Calculated properties

Compound & Space group & Case & Functional & Result \\
\hline
CsCl-type OsAl & - & (211) face & DFT-r2SCAN & surface energy 2.71 J/m² \\
orthorhombic Cu$_{3}$PSe$_{2}$S$_{2}$ & Pmn2$_{1}$ & - & the study of doping limits (r2SCAN+rVV10, against HSE06's band edges) & p-type doping limit above the valence-band top -1.15 eV; n-type doping limit below the conduction-band bottom 1.07 eV \\
tetragonal VSb$_{2}$ & I4/mcm & (110) face, terminated at a different atomic plane & DFT-PBE & surface energy 0.59 J/m² \\
rhombohedral LiYTe$_{2}$ & R-3m & - & r2SCAN+rVV10 & net moment 0.00 μB per atom \\